crystal	space group	system	theory	remark	result
SnTlScBr₆	P312	-0.75% uniaxial strain parallel to [1-100]	r²SCAN	-	mean lateral strain ε_lat 0.357 %
Ga₃In₃NPSb₄	Pmm2	-	GGA-PBEsol	-	ΔE_f 0.00 eV/atom
LiInS2	P-4m2	-	LDA	-	lowest zone-center optical phonon frequency (negative if imaginary) 93.11 cm^-1
PbCa₃F₈	Pm-3m	-	rSCAN	-	CBM effective mass 1.10 m₀
Ni₅CoPtRu	P4/mmm	-	HSE06	-	D(E) averaged from about 0.2 eV below to about 0.2 eV above E_F 0.381 states/eV per atom; spin polarization near the Fermi level -58.24 %; largest atomic spin magnetic moment 2.449 Bohr magnetons
TaZrYO₆	P4₂nm	cell parameters taken from ScZrTaO₆	r²SCAN	without LO-TO splitting	maximum zone-center phonon frequency (no LO-TO splitting) 893 cm^-1
BiSbSe3	R3m	at 3 GPa	LDA	-	lowest zone-center optical phonon frequency (negative if imaginary) 57.86 cm^-1
In₃Ir₂Ta₃	P-62m	-	MS2	-	D(E) averaged from about 0.2 eV below to about 0.2 eV above E_F 0.545 states/eV per atom
Ti2ZnAl	I4/mmm	-	GGA-PBEsol	-	ρ(300 K) 22.2 μΩ·cm
Al₃GaSc₂	Pmm2	-	r²SCAN	-	mean atomic volume 18.0 Å³/atom
ZrSe₂Br₂	C2/m	-	vdW-DF-C09	-	ΔE_f -1.46 eV/atom
OsThH₆	R-3m	ε_biax = +2% in the (10-10) plane	LDA+SOC	-	computed band-gap energy 1.84 eV
Zn₂Ag₄Y	I4/mmm	-	r2SCAN+rVV10	-	mean atomic volume 17.8 Å³/atom
Zn₂Pb₂SSe₃	R3m	cell parameters taken from Hg₂Zn₂SSe₃	MACE-MPA-0 (machine-learned potential)	without LO-TO splitting	maximum zone-center phonon frequency (no LO-TO splitting) 251 cm^-1
Pd₅Ru	P-62m	-	N12	-	ΔE_f 0.15 eV/atom
AlGaIn₃P₅	Cm	-	PBE0	-	computed band-gap energy 2.63 eV